Simulation summary

Crystal  Space group  Case  Theory  Result
TaOTe  Cmmm  -  LAK  theoretical band gap 0.00 eV
monoclinic BiCo2CuO4  C2/m  at 15 GPa  r2SCAN  volume 10.5 Å³ per atom
tetragonal B2NP  P-4m2  -  PBEsol  elastic constant C13 114.9 GPa; elastic constant C33 497.3 GPa; elastic constant C44 248.1 GPa
ZrSiC2  P63mc  -  PET-OMAD-S (machine-learned potential)  energy of formation 0.05 eV per atom